When In2AgSbTe2 (I-4m2, no. 119) is calculated with DFT-HSE06, the calculated electronic band gap is 0.50 eV.
We ran r2SCAN+rVV10 on Bi8Se3 (R-3m) (remark: without scattering by electrons; metallic, and in good metals electrons carry most of the heat; the lattice part leaves out scattering by electrons, so may be too high) and found that its average lattice thermal conductivity κL at 300 K without isotope scattering (Boltzmann transport equation, r2SCAN) is 1.32 W/m·K.
When Ba3ZnTa2O9 (barium zinc tantalate) (P-3m1, no. 164) is calculated with DFT-r2SCAN, the lattice contribution to the thermal conductivity along a at 300 K (Boltzmann transport, r2SCAN functional) is 5.03 W/m·K, the lattice contribution to the thermal conductivity along b at 300 K (Boltzmann transport, r2SCAN meta-GGA) is 5.03 W/m·K, the c-axis phonon thermal conductivity κph at T = 300 K (Boltzmann transport equation, r²SCAN meta-GGA) is 4.17 W/m·K, the thermal-conductivity-weighted median phonon mean free path at 300 K from r2SCAN BTE calculations is 10.2 nm, the average lattice thermal conductivity κL at 300 K without isotope scattering (Boltzmann transport equation, r2SCAN) is 4.77 W/m·K and the proportion of heat-carrying phonon scattering due to four-phonon interactions in an r2SCAN BTE calculation at 300 K is 8.0 %. Experiment gives it a thermal conductivity of 3.9 W/(m K) (complex perovskite, ceramic).
When Zr7Ba2O16 (R-3, no. 148) is calculated with DFT-r2SCAN, the electronic part of the relative permittivity (εel) is 4.60, the lowest optical phonon frequency is 96 cm^-1 and the highest zone-centre phonon wavenumber with the longitudinal-optical (LO) correction is 758 cm^-1.